r2SCAN+rVV10 gives MoO2Cl2 adsorbed on a full inhibitor layer of ethanethiol (bound by EtSH + OH* → C2H5S* + H2O; 4.5 per nm²), less one molecule per cell, on a-Al2O3 (7.2 OH/nm²) (1.11 nm² cell) (remark: one patch of a glass that a learned potential made; the slab has a lower form) a closest approach of the molecule's O to any surface H atom of 2.04 Å, a closest approach of the molecule's Cl to any surface H atom of 2.38 Å, a closest approach of the molecule's Mo to any surface O atom of 2.19 Å, a precursor Mo height above the top non-hydrogen atom of the undisturbed layer of 0.0 Å and a q_Bader of the adsorbed molecule of -0.13 e. r2SCAN+rVV10 predicts that tricarbonyl(trimethylenemethane)ruthenium adsorbed on a full inhibitor layer of 1,3-dimethylimidazol-2-ylidene (bound by IMe + H* → C5H9N2*; 0.7 per nm²) on a-SiO2 (4.1 OH/nm²) (1.45 nm² cell) (remark: one patch of a glass that a learned potential made; the slab has a lower form) has a closest approach of the molecule's O to any surface H atom of 2.24 Å, a precursor Ru height above the top non-hydrogen atom of the undisturbed layer of 0.9 Å and a q_Bader of the adsorbed molecule of 0.01 e. r2SCAN+rVV10 gives Mo(CO)6 adsorbed on a full inhibitor layer of methanesulfonic acid (bound by MeSO3H + NH2* → CH3SO3* + NH3; 3.4 per nm²) on a-Si3N4 slab terminated by NH2 (4.3 nm⁻²) and NH (4.3 nm⁻²) (1.16 nm² cell) (remark: one patch of a glass that a learned potential made; the slab has a lower form) a closest approach of the molecule's O to any surface H atom of 2.31 Å, a precursor Mo height above the top non-hydrogen atom of the undisturbed layer of 2.0 Å and a q_Bader of the adsorbed molecule of -0.02 e.